CaAu2 in Imma | DFT-r2SCAN | lowest ω_opt(Γ) (< 0 if imaginary) 40.44 cm^-1
LiNbO₃ (lithium niobate) in P1̄ | DFT-r2SCAN | maximum zone-centre vibrational frequency of the computational cell 785.9 cm^-1
HfTaGaC in P-3m1 | PET-MAD-S 1.6 (machine-learned potential) | formation enthalpy -0.73 eV atom⁻¹
In₄BAs₅ in R3m | PET-OMat-S (machine-learned potential) | G_Hill 22.06 GPa | Young's modulus E in the Hill approximation 58.20 GPa | C11 76.03 GPa | C12 44.29 GPa | C13 32.65 GPa | C33 115.7 GPa